r2SCAN+rVV10 gives OsAl2(001) on AlSb(100) an ideal work of separation of 1.81 J/m², a shortest distance across the interface of 2.71 angstrom and an interfacial dipole of -1.54 eV.
r2SCAN+rVV10 predicts that TiTc(110) on Si(110) has a shortest distance across the interface of 2.32 angstrom and an interfacial dipole of -0.38 eV.
HSE06 predicts that H as an interstitial at the interface of CoSi2(110) on Si(110) (1.59×10¹⁴ per cm²) (remark: the contact is strongly strained; an idealized interface; the same calculation in r2SCAN failed its lab check) has an energy of an interstitial in bulk Si relative to the main interface site of 1.86 eV, an energy of the interstitial configuration at the interface, measured from the primary interface site of 0.00 eV and a relative energy of an interstitial in the bulk of CoSi2 (main interface site as zero) of 0.78 eV.
r2SCAN+rVV10 gives W2B(001) on Rb2Se3(010) (remark: this method failed a lab check: work of separation) an ideal work of separation of 1.60 J/m².
r2SCAN+rVV10 with HSE06 band edges predicts that Pm-3m ScPt(110) on R-3m CuInO2(01-12) (remark: this method failed a lab check: a barrier's change between two metals on one substrate) has an n-SBH of 0.04 eV and a p-SBH of 1.64 eV.
r2SCAN+rVV10 with HSE06 band edges gives a BaMg2As2(10-11)/ScAlO3(001) heterostructure a valence band discontinuity ΔEv (positive if higher in BaMg2As2) of 3.39 eV and a conduction band discontinuity ΔEc (positive if higher in BaMg2As2) of -1.58 eV.
r²SCAN predicts that C-doped ZrSi2(010)/Si(001) interface (C on Si site) (1.69×10¹⁴ cm⁻²) (remark: another sort of site lies lower; the contact is strongly strained; a lone dopant may differ; an idealized interface; this method failed its lab check) has an energy change on moving the impurity from the main interface site to a substitutional site in the silicon interior of 0.25 eV, an energy at the substitutional site in the seventh Si atomic layer relative to the main interface site of 0.26 eV, an E_rel (substitutional, Si atomic layer 3, main interface site = 0) of 0.28 eV, an E_rel (substitutional, Si atomic layer 2, main interface site = 0) of 0.50 eV, an energy of the substitutional solute in the first atomic layer on the Si side, relative to the primary interface site of 0.00 eV and an energy of the interstitial configuration at the interface, measured from the primary interface site of -0.19 eV.
r2SCAN+rVV10 gives Ti2N(110) on NbP(101) an ideal work of separation of 4.72 J/m², a shortest distance across the interface of 2.37 angstrom and a work function of Ti2N minus that of NbP of -1.68 eV.
r2SCAN+rVV10 with HSE06 band edges gives P63/mmc WB2(10-12) on P63/m Si3N4(10-10) (remark: this method failed a lab check: a barrier's change between two metals on one substrate) an n-SBH of 3.34 eV and a p-SBH of 2.45 eV.
r2SCAN+rVV10 predicts that Mg(0001) on a VB(111) substrate has an ideal work of separation of 2.34 J/m², a work of adhesion (limited to the metal's work of cohesion) of 1.33 J/m², an equilibrium wetting angle θeq of 0 degrees and a separation between the metal and substrate slabs of 1.91 angstrom.
r2SCAN+rVV10 gives SrBi2Ta2O9(100) on Co3O4(100) an ideal work of separation of 1.94 J/m², a shortest distance across the interface of 1.88 angstrom and an interfacial dipole of 0.64 eV.
r2SCAN with HSE06 band edges predicts that Ca2N on a β-Ga2O3(010) substrate (remark: this method failed its lab check) has an n-SBH of -0.18 eV and a p-SBH of 4.37 eV.
r2SCAN+rVV10 with HSE06 band edges gives HfSi(001)/SiO2(100) [P4_12_12] (remark: this method failed a lab check: a barrier's change between two metals on one substrate) an n-SBH of 3.19 eV and a p-SBH of 4.36 eV.
r²SCAN gives the interface between amorphous Hf0.9Sr0.1O1.63N0.18 and 4H-SiC (remark: a learned potential made the glass) a dielectric layer mass density of 8.481 g/cm3 and an insulator's high-frequency relative permittivity ε∞ of 4.201.
r2SCAN+rVV10 gives BaSrTi2O6(100) [perovskite (110)] on HgCdTe2(100) [zincblende (110)] an ideal work of separation of 0.57 J/m², a shortest distance across the interface of 2.21 angstrom and an interfacial dipole of -0.69 eV.
r2SCAN with HSE06 band edges predicts that NbN on a Ge(110) substrate (remark: this method failed its lab check) has an n-SBH of 0.70 eV and a p-SBH of -0.05 eV.
r2SCAN with hybrid band edges predicts that the interface between amorphous HfO1.71N0.19 and GaSb (remark: a learned potential made the glass; this method failed its lab check) has a conduction band discontinuity ΔEc (positive if higher in HfO1.71N0.19) of 2.028 eV and a valence band discontinuity ΔEv (positive if higher in GaSb) of 2.752 eV.
r2SCAN with HSE06 band edges predicts that LaGa2 on N-terminated diamond(110) (remark: this method failed its lab check) has an n-SBH of 2.74 eV and a p-SBH of 2.55 eV.
r2SCAN+rVV10 predicts that CaNb2O4(010) on MnF2(101) has an ideal work of separation of 0.76 J/m², a shortest distance across the interface of 2.36 angstrom and an interfacial dipole of -0.46 eV.
r²SCAN predicts that Pt3Sn on GaN(000-1) has an interfacial energy of 0.61 J/m².
r2SCAN+rVV10 with HSE06 band edges gives a Gd3NbO7(010)/ferroelectric orthorhombic ZrO2(100) heterostructure (remark: 4f levels left out) a valence band discontinuity ΔEv (positive if higher in Gd3NbO7) of 1.86 eV and a conduction band discontinuity ΔEc (positive if higher in Gd3NbO7) of 0.62 eV.
a dielectric-dependent hybrid + spin-orbit coupling gives the junction between LaAl0.75Ga0.25O3 and PbTiO3, pseudomorphic on LaAl0.75Ga0.25O3(001) a valence band discontinuity ΔEv (positive if higher in LaAl0.75Ga0.25O3) of -1.529 eV, a theoretical band gap of LaAl0.75Ga0.25O3 of 5.932 eV and a theoretical band gap of PbTiO3 of 2.160 eV.
r²SCAN gives crystalline TiAlN2 on amorphous ZrO2 (remark: a learned potential made the glass) a vacuum work function of the separated metal slab of 2.204 eV and an unrelaxed W_sep of 2.716 J/m².
r2SCAN+rVV10 gives Cu(100) on orthorhombic BaTiO3(100) (remark: this method failed a lab check: work of separation) an ideal work of separation of 1.39 J/m².